Task: estimate the HSE06 on r2SCAN geometries result for an O atom (bonded to 2 In and 1 Ga; 2.86 Å from the defect) at an O vacancy holding one H (charge +1; as H on metal; the missing O was bonded to 2 In and 1 Ga; nearest metals In at 2.0 Å, Ga at 2.0 Å, In at 2.1 Å, Ga at 3.0 Å and In at 3.5 Å) in amorphous InGaZnO4 of low density (5.24 g/cm³) (remark: such values missed their lab check; a learned potential made the glass).
Answer: ¹⁷O NMR quadrupolar coupling parameter C_Q 3.38 MHz